| Formula | Space group | Case | Method | Remark | Result |
|---|---|---|---|---|---|
| o-HfO2 | Pca21, #29 | Hf-site Ta next to O-site N, q = +1, S = 1/2, 3-fold coordinated O site with a mean Hf–O distance of 2.10 Å, approximate C1 symmetry | DD-PBE0 on HSE06 geometries | the electron may be partly the host's own | net spin on all the Hf atoms -0.01 electrons; net spin on all the N atoms 0.82 electrons; net spin on all the O atoms 0.20 electrons; net spin on all the Ta atoms -0.01 electrons |
| HfSiO4 | I41/amd | Y on Hf's site next to Y on Hf's site, charge 0, spin 1, about C2h symmetry | PBEsol on HSE06 geometries | - | net spin on all the Hf atoms -0.02 electrons; net spin on all the O atoms 2.06 electrons; net spin on all the Si atoms -0.03 electrons; net spin on all the Y atoms -0.01 electrons |
| beta-Si3N4 | - | N vacancy defect next to Si-site Hf, charge state -2, total spin 1/2, N site with CN = 3 (avg. N–Si 1.74 Å), point group ≈ Cs | DD-PBE0 on HSE06 geometries | - | net spin on all the Hf atoms 0.46 electrons; net spin on all the N atoms 0.24 electrons; net spin on all the Si atoms 0.30 electrons |
| ZrHfO4 | Pc, #7 | O-site N next to O-site N, polar orthorhombic phase, Hf, Zr alternating by (001) plane, charge +3, spin 1/2, O site (2 Hf, 1 Zr, mean 2.11 Å) plus O site (2 Hf, 2 Zr, mean 2.19 Å), approx. C1 symmetry | DD-PBE0 on HSE06 geometries | - | net spin on all the Hf atoms 0.04 electrons; net spin on all the N atoms 0.77 electrons; net spin on all the O atoms 0.12 electrons; net spin on all the Zr atoms 0.07 electrons |